Computed values

According to r2SCAN, MgZnSiO4 (space group Imma, No. 74) (+2.4% strain applied along the [010] axis) has a unit cell dimension a of 5.674 Å, a b-axis lattice constant of 5.913 Å, a cell length c of 8.021 Å, a calculated density of 4.487 g cm⁻³, a mean distance to the closest neighbouring atom of 1.777 Å and a minimum first-shell distance around Mg of 2.063 Å.
At the PBE+D3(BJ) level, InAgF2Cl2 (space group P4mm, No. 99) shows a unit cell dimension a of 3.702 Å, a cell length c of 7.954 Å, a calculated density of 5.051 g cm⁻³, a mean distance to the closest neighbouring atom of 2.430 Å, a minimum first-shell distance around F of 2.112 Å and a maximum distance from F to its first-shell neighbors of 2.112 Å.
According to LDA, ordered Hf0.5Zr0.25Ti0.25N (space group Cm, No. 8) (under biaxial strain of -1.5% in the (001) plane) has a unit cell dimension a of 10.20 Å, a b-axis lattice constant of 3.080 Å, a cell length c of 5.485 Å, a calculated density of 10.82 g cm⁻³, a mean distance to the closest neighbouring atom of 2.165 Å and a minimum first-shell distance around Hf of 2.165 Å.
According to PBEsol, ordered Hg0.5Zn0.5Te (space group P-4m2, No. 115) has a unit cell dimension a of 4.431 Å, a cell length c of 6.311 Å, a calculated density of 6.984 g cm⁻³ and a mean distance to the closest neighbouring atom of 2.682 Å.
According to PBEsol, TiV2NbO8 (space group Cmm2, No. 35) (-3% strain applied along the [001] axis) has a unit cell dimension a of 6.557 Å, a b-axis lattice constant of 6.621 Å, a cell length c of 5.673 Å, a calculated density of 4.998 g cm⁻³, a mean distance to the closest neighbouring atom of 1.917 Å and a minimum first-shell distance around Ti of 1.933 Å.
At the r2SCAN level, hcp osmium shows a unit cell dimension a of 2.740 Å, a cell length c of 4.321 Å, a calculated density of 22.49 g cm⁻³, a mean distance to the closest neighbouring atom of 2.678 Å, a minimum first-shell distance around Os of 2.678 Å and a maximum distance from Os to its first-shell neighbors of 2.740 Å. In experiments on it, a = 2.735, c = 4.319 Å (hexagonal, 298 K) and the density is 22.59 g/cm³ (at STP).
At the PBE+D3(BJ) level, NbW2MoS8 (space group P-6m2, No. 187) shows a unit cell dimension a of 3.187 Å, a cell length c of 24.04 Å, a calculated density of 6.385 g cm⁻³ and a mean distance to the closest neighbouring atom of 2.419 Å.
According to r2SCAN+rVV10, ordered Sn0.75Ge0.25Se (space group Pm, No. 6) has a unit cell dimension a of 4.575 Å, a b-axis lattice constant of 4.043 Å, a cell length c of 11.39 Å, a calculated density of 5.870 g cm⁻³, a mean distance to the closest neighbouring atom of 2.683 Å and a conventional unit-cell parameter β of 90.17 deg.